Calculated properties

Q: What does r2SCAN+rVV10 give for the point defect V_{Ni}^{0} in Mo2RhNi (Pmmm, No. 47) (cell size N_atoms = 32)?
A: The electronic DOS in a window of about ±0.4 eV centered on the Fermi energy is 0.734 states/eV per atom.

Task: estimate the HSE06 hybrid DFT result for NbRuCoAg (Pmmm).
Answer: electronic DOS in a window of about ±0.4 eV centered on the Fermi energy 0.400 states/eV per atom, spin polarisation near the Fermi level 15.30 % and maximum site-projected spin moment 1.919 μB

Q: What does HSEsol give for the point defect V_{Cr}^{0} in Nb2Cr (I4/mmm, No. 139) (cell size N_atoms = 27)?
A: The electronic DOS in a window of about ±0.4 eV centered on the Fermi energy is 0.708 states/eV per atom.

Task: estimate the DFT (PBEsol) result for YPt5AlGa (Fmm2, No. 42).
Answer: electronic DOS in a window of about ±0.4 eV centered on the Fermi energy 0.242 states/eV per atom and energy relative to the composition-weighted average of YPt5Al2 and YPt5Ga2 in their I4/mmm forms -0.197 meV atom⁻¹

Q: What does DFT (PBEsol) give for the point defect N_{i}^{0} in U2N2S (P-3m1, No. 164) (cell size N_atoms = 30)?
A: The electronic DOS in a window of about ±0.4 eV centered on the Fermi energy is 1.590 states/eV per atom, the spin polarisation near the Fermi level is 50.87 %, the cell spin magnetic moment is 16.8 μB and the maximum site-projected spin moment is 1.153 μB.

Q: What does mBEEF give for the point defect Au_{Cu} in infinite-layer SrCuO2 (1/8 substitution)?
A: The electronic DOS in a window of about ±0.4 eV centered on the Fermi energy is 0.170 states/eV per atom.

Task: estimate the r2SCAN meta-GGA result for the point defect As_{P} in LaPd5P (P4/mmm, No. 123) (1/4 substitution).
Answer: electronic DOS in a window of about ±0.4 eV centered on the Fermi energy 0.360 states/eV per atom

Q: What does r2SCAN meta-GGA give for W substituting for Hf in HfCoSi (Pnma) (1 in 8)?
A: The electronic DOS in a window of about ±0.4 eV centered on the Fermi energy is 0.577 states/eV per atom.

Task: estimate the HISS result for Hf3Ir3Co3AlIn2 (Imm2, No. 44).
Answer: electronic DOS in a window of about ±0.4 eV centered on the Fermi energy 0.234 states/eV per atom, spin polarisation near the Fermi level 77.71 %, maximum site-projected spin moment 1.692 μB and energy relative to the composition-weighted average of HfIrCoAl and HfIrCoIn in their F-43m forms 1.551 meV atom⁻¹

Q: What does r2SCAN meta-GGA give for the point defect Cu_{Pd} (site 1 of 4) in Pt3Pd7 (P-1, No. 2) (1/21 substitution)?
A: The electronic DOS in a window of about ±0.4 eV centered on the Fermi energy is 1.512 states/eV per atom.

Q: What does r2SCAN+rVV10 give for Ti3Rh2NiGaAl2 (Amm2, No. 38) (remark: doubtful: the average over energy may be far from the value at the Fermi level itself, and can even change the other way)?
A: The electronic DOS in a window of about ±0.4 eV centered on the Fermi energy is 0.454 states/eV per atom.

Q: What does WC give for SrAl (C2/m, No. 12)?
A: The electronic DOS in a window of about ±0.4 eV centered on the Fermi energy is 0.642 states/eV per atom.